Computed values

With r²SCAN, we obtain for an O atom (bonded to 2 In and 2 Zn; 3.22 Å from the defect) at an O vacancy holding two H (charge 0; as two H on metals; the missing O was bonded to 2 In, 1 Ga and 1 Zn; nearest metals Zn at 2.0 Å, Ga at 2.4 Å, In at 2.5 Å, In at 2.5 Å and Ga at 3.3 Å) in amorphous InGaZnO4 of low density (4.75 g/cm³) (remark: not checked against measurements; a learned potential made the glass; with the core hole its sign may differ) an initial-state O 1s core-level binding energy shift relative to the O average in the defect-free film of -0.20 eV and an O 1s binding energy shift without final-state effects, relative to the same atom in the absence of the defect of -0.01 eV.